Within PBEsol, HfN (hafnium(III) nitride) (P-62m) (remark: without LO-TO splitting) is found to have a highest-frequency Γ mode without LO–TO splitting of 716 cm⁻¹.

AlB (R3m) was studied in HISS, where its calculated band gap equals 0.0 eV.

ScZnSn (Cmcm) was studied in PBEsol, where its calculated band gap equals 0.0 eV.

NaCaP (F-43m) was studied in r²SCAN, where its average ε∞ equals 5.361, its zero-frequency electronic refractive index (directional average) equals 2.315 and its optical anisotropy Δn (ne − no) equals 0.000.

KInSe (Cmcm) was studied in PET-OMat-S (machine-learned potential), where its bulk modulus equals 24 GPa.

Within r²SCAN, Cs2ZnSn (Cmcm) is found to have an electron effective mass m* of 0.72 m_e.

Within PBEsol, HfTi2Ag3 (P4/mmm) (on the lattice of HfTi2Zn3) is found to have a density of states within about 0.2 eV of the Fermi energy of 1.131 states/eV per atom, a spin polarization P close to the Fermi level of 10.46 % and a largest local magnetic moment (spin contribution) of 0.609 μB.

Within r2SCAN+rVV10, PtMnSe4 (P2/m) (remark: not the ground state) is found to have a lowest zone-centre optic mode frequency (negative when imaginary) of 87.76 cm⁻¹.

Within PET-OMAD-S+D3(BJ) (machine-learned potential), BaBi2O4 (C2/m) (-1.2% biaxial strain in the (100) plane) is found to have a lowest zone-centre optic mode frequency (negative when imaginary) of 42.14 cm⁻¹.

Mo3SnS7Te (P3m1) (-0.5% uniaxial strain parallel to [1-100]) was studied in optB88-vdW, where its density of states within about 0.4 eV of the Fermi energy equals 0.096 states/eV per atom.

Experiment gives LaNbO4 (C2/c) a refractive index of 2.2 (at 589 nm, greatest principal value). Within r2SCAN+D3(BJ)-ATM, LaNbO4 (C2/m) is found to have an average ε∞ of 4.131 and a zero-frequency electronic refractive index (directional average) of 2.033.

Within HSE06, GaSc2AlN4 (Cm) is found to have a cell volume per atom of 10 Å³ per atom.

K2SiH6 (potassium hexahydridosilicate) (Fm-3m) was studied in PBEsol, where its lowest zone-centre optic mode frequency (negative when imaginary) equals 131.6 cm⁻¹.

dinickel orthosilicate spinel (-1.6% (110) biaxial strain) was studied in PBEsol, where its lowest zone-centre optic mode frequency (negative when imaginary) equals 159.4 cm⁻¹.

Within HSE06, BaAu2B2 (I4/mmm) (at the lattice parameters of BaRh2B2) is found to have a density of states within about 0.2 eV of the Fermi energy of 0.293 states/eV per atom.

MnNi3Ga2 (P-3m1) was studied in PBEsol (remark: without LO-TO splitting), where its highest-frequency Γ mode without LO–TO splitting equals 261 cm⁻¹.

SrSiSn3 (Fmm2) was studied in PET-OMAD-S (machine-learned potential) (remark: without LO-TO splitting), where its highest-frequency Γ mode without LO–TO splitting equals 268 cm⁻¹.

When FeTe2 (marcasite, Pnnm) at ambient pressure is measured, the band gap is 0.92 eV (polycrystal, thermal gap, from data above 600 K). marcasite iron ditelluride (P = 3 GPa) was studied in HSE06, where its calculated band gap equals 1.1 eV.

GaAlBi2 (R3m) was studied in rSCAN, where its density of states within about 0.2 eV of the Fermi energy equals 0.025 states/eV per atom.

Al7GaC2O8 (Cm) was studied in LDA, where its E_form equals -2.4 eV per atom.

Within PBEsol, Cu2AsTe (P-6m2) is found to have a bulk modulus of 103 GPa.

Within HSE06, Be2Sn2P3As (C2) (+2.4% (001) biaxial strain) is found to have a calculated band gap of 1.4 eV.

Mg3Zn2Se2Te3 (R3m) was studied in r²SCAN, where its electron effective mass m* equals 0.20 m_e.

SrLaAgSe3 (Cmcm) was studied in PBEsol, where its static relative permittivity equals 17.